transition-state theory on r2SCAN+rVV10 gives the reaction O-H* + O-Ni(C5H5)* → (O)2Ni* + CpH (later ligand exchange; following O-H* + NiCp2 → O-Ni(C5H5)* + CpH; the grafted Ni is bonded to one O and one OH of the surface) on amorphous SiO2 with an areal OH density of 4.1 groups/nm² (1.45 nm² simulation cell) (remark: this method missed its lab check on barriers; a higher saddle may lie on the way; a lower path may exist; one patch of a glass that a learned potential made; the products lie above the transition state) a log10 of the rate constant in s⁻¹ at 100 °C of -1.8, a log10 of the rate constant in s⁻¹ at 200 °C of 1.3, a log10 of the rate constant in s⁻¹ at 300 °C of 3.3 and a log10 of the rate constant in s⁻¹ at 400 °C of 4.7.